## rhombohedral BaBiO3, Bi-site Sr (site 2 of 2), 1 in 8
HSE06 results
computed widest gap in the density of states around EF: 0.561 eV
computed highest occupied to lowest unoccupied eigenvalue gap: 0.000 eV

## (110)-oriented Mg3AgCu2 surface (space group P4/mmm), 4.4 Å film
r²SCAN+SOC results
remark: doubtful: it includes the strain energy of another functional's geometry
surface energy per unit area: 0.96 J/m^2